Calculations on an isolated slab of 7 cation layers cleaved from bulk brookite TiO2 parallel to (001) (Miller indices referred to a 9.2 × 5.4 × 5.1 Å cell, clean surface) with PBEsol on r2SCAN+rVV10 geometries (remark: not checked against measurements; these methods wrongly put other TiO2 phases below rutile) yield a total energy minus that of the bulk rutile (P42/mnm) phase of 187.7 meV per cation and a bulk transformation energy from rutile (P42/mnm) to the polymorph from which the slab was cut of -41.9 meV per cation.